First-principles data

With HSE06 ΔSCF on r²SCAN geometries, we obtain for an O atom (of a hydroxyl; neighbours Zn at 2.05 Å (which has 4 O), Ga at 2.06 Å (5 O), In at 2.59 Å (6 O); H at 0.976 Å; 0.98 Å from the defect) at interstitial H (charge +1; as a hydroxyl; nearest metals Ga at 2.4 Å, Zn at 2.5 Å, Zn at 2.6 Å, In at 2.9 Å and Zn at 2.9 Å) in a-InGaZnO4 (cooling rate 270 K/ps) (remark: a learned potential made the glass; includes a lasting rearrangement of the glass; without the cell's charged background, about 0.2 eV higher per unit of positive charge) an O 1s binding energy relative to the average for oxygen in the defect-free film of 1.77 eV.

With r²SCAN+rVV10//rev-vdW-DF2, we obtain for CHCHCHCCH* on the Si-terminated RhSi(011) surface (MnP structure type, axes b < a < c) (remark: the same calculation in rev-vdW-DF2 missed its lab check) a formation energy referenced to gas-phase CH4 and H2 of 6.85 eV.

Calculations on the aqueous oxidation of the Si-Si bond of Si(BH3⁻)(SiH3)(OH)-SiH3 (a cluster model of silicon with boron) by HO2⁻ (3 further explicit waters, etchant at 1 mol/L, multistep oxidation) with PBE0-D3(BJ)/SMD//B3LYP-D4 (remark: this method missed its lab check; the change with temperature is unreliable; continuum solvation is poor at so high a charge) yield a log10(k_Eyring/s⁻¹) per bond at 80 °C with 1 mol/L etchant of 3.4.

With r²SCAN+rVV10, we obtain for the reaction Hf* + 4 F* + 4 HNMe2(g) → Hf vacancy + Hf(NMe2)4(g) + 4 HF(g) at a top Hf atom (originally bonded to 5 F and 1 O) on amorphous HfO2 with 6.7×10¹⁴ F atoms/cm² (periodic surface cell, 1.19 nm² in area) (remark: this method missed its lab check on which materials etch; one patch of a glass that a learned potential made; the surface is metastable, as it has a lower form) an overall reaction energy, normalised to the number of atoms removed of 9.09 eV.

Calculations on a substitutional fluorine impurity (F_O) in amorphous In-Ga-Zn-O of composition In:Ga:Zn = 1:3:6 (O site with original O–Zn bond lengths of 1.93, 1.98, 2.00 and 2.11 Å, EF at the CBM, referenced to ½F2 and ½O2) with r²SCAN (remark: a learned potential made the glass; not checked against measurements; one site in one model; in a larger cell the conduction band may take its electrons) yield a formation energy at charge -1 of 0.69 eV.

Calculations on gaseous SnCl(OH)3 (name: chlorotrihydroxotin) with ωB97M-V//ωB97X-D3(BJ) (remark: not checked against measurements) yield a vertical ionisation energy (VIE) of 11.86 eV, an adiabatic ionisation energy of 10.75 eV, a VEA of 0.37 eV, an adiabatic electron affinity Eea of 1.61 eV and a vertical detachment energy of the anion of 3.34 eV.

With PBE0-D3(BJ), we obtain for the gas-phase reaction In(NEt2)3 → InH(NEt2)2 + EtN=CHMe an absolute wavenumber of the transition state's imaginary normal mode of 801 cm-1, an interatomic distance between carbon and hydrogen in the transition state, for the bond that breaks of 1.625 Å, an interatomic distance between indium and nitrogen in the transition state, for the bond that breaks of 2.270 Å and a length of the incipient In-H bond at the first-order saddle point of 1.917 Å.

With rev-vdW-DF2 on r²SCAN+rVV10 geometries, we obtain for the reaction Si-O + HF → Si-F + H-O of one molecule with one Si-O bond in non-crystalline Hf2Si2O5N2 (for one representative 1.63 Å Si–O bond, attacked Si coordinated by 1 O and 3 N, leaving O by 2 Si, Si–O–Si angle 132°) (remark: the same calculation in r2SCAN+rVV10 missed its lab check on reaction energies; a learned potential made the glass; the search is unsure in glasses with a metal; the molecule splits at another bond first; the attacked bond doesn't fully break) a net reaction energy E_rxn (reference: molecule in vacuum and empty glass matrix, negative values favorable) of 0.26 eV.

With ωB97M-V//ωB97X-D3(BJ), we obtain for the gas-phase dissociation Mo(EtCp)(NO)⁺ → Mo(EtCp)⁺ (rearranged) + NO (remark: not checked against measurements; spin-contaminated) a dissociation energy at 0 K of 2.55 eV.

Calculations on the reaction Mo(NtBu)2(NMe2)2 → C12H29MoN4* + H* (by C-H scission; Mo(NtBu)2(NMe2)2 = bis(tert-butylimido)bis(dimethylamido)molybdenum) on bare Mo(110) surface (1.54 nm² of surface per supercell) with r²SCAN+rVV10 (remark: not checked against measurements) yield a ΔE_rxn (separated reactants → adsorbed products, surface annealed) of -6.25 eV.

Calculations on the bcc Mo(110) / 4 atomic planes of rock-salt TaN(001) / bcc Mo(110) junction (listed from the bottom up, matched at 7:5:7 surface cells, strained by up to 0.9%, each crystal's close-packed rows turned from the last one's by 9° then 9°) with RPBE (remark: the same calculation in r2SCAN missed its lab check; an idealized interface) yield a thermodynamic work of adhesion, upper molybdenum on TaN of 2.81 J m-2.

Calculations on ZrO2:La (Pca2₁, La on 12.5% of cation sites, 3.12% of O sites vacant for charge balance), dopants filling adjacent (010) cation planes in turn (fully relaxed Zr28La4O62 supercell) with r²SCAN+rVV10 yield an average QTAIM atomic charge of La of 2.13 e, an average QTAIM atomic charge of Zr of 2.68 e and an average QTAIM atomic charge of O of -1.35 e.